Simulation summary

When the (010) face of monoclinic Ga<sub>3</sub>AlAs<sub>4</sub> in Cm, No. 8 (8.1 Å slab) is calculated with GGA-PBEsol (remark: doubtful: it includes the strain energy of another functional's geometry), the surface formation energy is 0.62 J m-2.